DFT results

We ran LAK with a full core hole on r2SCAN geometries on an O atom (neighbours Ga at 1.93 Å (which has 4 O), Zn at 1.98 Å (4 O), Zn at 1.99 Å (5 O), In at 2.17 Å (6 O); 2.52 Å from the defect) at an O vacancy (charge 0; the missing O was bonded to 1 In, 1 Ga and 2 Zn; nearest metals Zn at 1.5 Å, Ga at 1.7 Å, In at 1.9 Å, Zn at 2.6 Å and Zn at 3.6 Å) in In-Ga-Zn oxide (amorphous, 2:1:2 metal atomic ratio) (spectral broadening 1 eV, measured ZnO peak used as the energy calibration standard) (remark: not checked against measurements; a learned potential made the glass) and found that its maximum cross-section σ_max of the 1st of 2 O K-edge absorption peaks is 1.06 Mb and its peak absorption cross section at the oxygen K edge (2nd peak out of 2) is 0.39 Mb.
We ran PBEsol ΔSCF on r2SCAN geometries on an Al-on-Zn substitution paired with a Mg-on-Zn substitution (Al_Zn–Mg_Zn) in indium gallium zinc oxide (P2/m, monoclinic) (Ga and Zn ordered in rows, charge +1, atom: Mg with 5 O at 1.96 to 2.19 Å, part of the defect) (remark: such values missed their lab check, which had only other elements; the frozen core may make Mg's shifts 10 to 20% too large) and found that its Mg 2p core-level shift with respect to Mg_Zn in the 0 charge state is 0.38 eV.